KScO2 (R-3m)
functional: DFT-r2SCAN
average second-order on-site IFC of K atoms: 66 N/m
average second-order on-site IFC of Sc atoms: 240 N/m
average second-order on-site IFC of O atoms: 153 N/m

Ge₂SbS₃ (P2₁/m)
functional: r²SCAN+rVV10
average second-order on-site IFC of Ge atoms: 114 N/m
average second-order on-site IFC of Sb atoms: 119 N/m
average second-order on-site IFC of S atoms: 109 N/m

CsDyS₂ (P6₃/mmc)
functional: r²SCAN+rVV10
average second-order on-site IFC of Cs atoms: 41 N/m
average second-order on-site IFC of Dy atoms: 133 N/m
average second-order on-site IFC of S atoms: 95 N/m

chromium monouranate (CrUO₄) (Pbcn)
functional: r²SCAN+U
average second-order on-site IFC of Cr atoms: 356 N/m
average second-order on-site IFC of U atoms: 406 N/m
average second-order on-site IFC of O atoms: 182 N/m

Zn₂VO(PO₄)₂ (I4cm)
functional: r²SCAN+U
average second-order on-site IFC of Zn atoms: 177 N/m
average second-order on-site IFC of V atoms: 547 N/m
average second-order on-site IFC of P atoms: 1022 N/m
average second-order on-site IFC of O atoms: 351 N/m

Rh₂As (Fm3̄m)
functional: DFT-r2SCAN
average second-order on-site IFC of Rh atoms: 193 N/m
average second-order on-site IFC of As atoms: 212 N/m

CsGd₂Ag₃Te₅ (Cmcm)
functional: r²SCAN+rVV10
average second-order on-site IFC of Cs atoms: 31 N/m
average second-order on-site IFC of Ag atoms: 45 N/m
average second-order on-site IFC of Gd atoms: 86 N/m
average second-order on-site IFC of Te atoms: 89 N/m

nickel hexathiohypodiphosphate (NiPS₃) (R3̄)
functional: r²SCAN+rVV10
average second-order on-site IFC of Ni atoms: 95 N/m
average second-order on-site IFC of P atoms: 376 N/m
average second-order on-site IFC of S atoms: 160 N/m

Cu4TiSe4 (I-42m)
functional: DFT-r2SCAN
average second-order on-site IFC of Cu atoms: 68 N/m
average second-order on-site IFC of Ti atoms: 240 N/m
average second-order on-site IFC of Se atoms: 146 N/m

ZnInCrS₄ (Imma)
functional: DFT-r2SCAN
average second-order on-site IFC of Zn atoms: 89 N/m
average second-order on-site IFC of In atoms: 147 N/m
average second-order on-site IFC of Cr atoms: 174 N/m
average second-order on-site IFC of S atoms: 140 N/m

NaBiO₂ (C2/c)
functional: DFT-r2SCAN
average second-order on-site IFC of Na atoms: 43 N/m
average second-order on-site IFC of Bi atoms: 257 N/m
average second-order on-site IFC of O atoms: 127 N/m

Na3NbO4 (C2/m)
functional: DFT-r2SCAN
average second-order on-site IFC of Na atoms: 71 N/m
average second-order on-site IFC of Nb atoms: 534 N/m
average second-order on-site IFC of O atoms: 195 N/m

Ba₃Sc₂O₅F₂ (I4/mmm)
functional: DFT-r2SCAN
average second-order on-site IFC of Ba atoms: 110 N/m
average second-order on-site IFC of Sc atoms: 280 N/m
average second-order on-site IFC of O atoms: 152 N/m
average second-order on-site IFC of F atoms: 41 N/m

cubic barium metastannate
functional: DFT-r2SCAN
average second-order on-site IFC of Ba atoms: 113 N/m
average second-order on-site IFC of Sn atoms: 405 N/m
average second-order on-site IFC of O atoms: 167 N/m

NaCrSi₂O₆ (C2/c)
functional: r²SCAN+U
average second-order on-site IFC of Na atoms: 64 N/m
average second-order on-site IFC of Cr atoms: 375 N/m
average second-order on-site IFC of Si atoms: 732 N/m
average second-order on-site IFC of O atoms: 342 N/m

TaRhGe (F4̄3m)
functional: DFT-r2SCAN
average second-order on-site IFC of Ta atoms: 257 N/m
average second-order on-site IFC of Rh atoms: 263 N/m
average second-order on-site IFC of Ge atoms: 164 N/m

ErCu₂Ge₂ (I4/mmm)
functional: DFT-r2SCAN
average second-order on-site IFC of Er atoms: 90 N/m
average second-order on-site IFC of Cu atoms: 94 N/m
average second-order on-site IFC of Ge atoms: 167 N/m

double perovskite La₂NiRuO₆
functional: r²SCAN+U
average second-order on-site IFC of La atoms: 164 N/m
average second-order on-site IFC of Ni atoms: 187 N/m
average second-order on-site IFC of Ru atoms: 482 N/m
average second-order on-site IFC of O atoms: 155 N/m

BaNi(PO₄)₂ (P3̄)
functional: r²SCAN+U
average second-order on-site IFC of Ba atoms: 78 N/m
average second-order on-site IFC of Ni atoms: 553 N/m
average second-order on-site IFC of P atoms: 896 N/m
average second-order on-site IFC of O atoms: 336 N/m

BaLaAgTe₂S (Cmcm)
functional: r²SCAN+rVV10
average second-order on-site IFC of Ag atoms: 50 N/m
average second-order on-site IFC of Ba atoms: 55 N/m
average second-order on-site IFC of La atoms: 105 N/m
average second-order on-site IFC of Te atoms: 80 N/m
average second-order on-site IFC of S atoms: 79 N/m

BaCe₂O₄ (Pnma)
functional: r²SCAN+U
average second-order on-site IFC of Ba atoms: 95 N/m
average second-order on-site IFC of Ce atoms: 192 N/m
average second-order on-site IFC of O atoms: 97 N/m

KCoO₂ (P4/nmm)
functional: r²SCAN+U
average second-order on-site IFC of K atoms: 52 N/m
average second-order on-site IFC of Co atoms: 325 N/m
average second-order on-site IFC of O atoms: 175 N/m

Ba₂ScRuO₆ (Fm3̄m)
functional: DFT-r2SCAN
average second-order on-site IFC of Ba atoms: 113 N/m
average second-order on-site IFC of Sc atoms: 212 N/m
average second-order on-site IFC of Ru atoms: 538 N/m
average second-order on-site IFC of O atoms: 167 N/m

Al₃CrO₆ (Pc)
functional: r²SCAN+U
average second-order on-site IFC of Al atoms: 320 N/m
average second-order on-site IFC of Cr atoms: 442 N/m
average second-order on-site IFC of O atoms: 289 N/m